| formula | functional | remark | ETS − EIS, with the adsorbed reactant as initial state [eV] |
|---|---|---|---|
| dissociation of adsorbed TiCl3 into adsorbed TiCl2 and an adsorbed Cl atom on Al-terminated γ-TiAl(110) | optB88-vdW//rev-vdW-DF2 | the same calculation in rev-vdW-DF2 missed its lab check | 0.39 |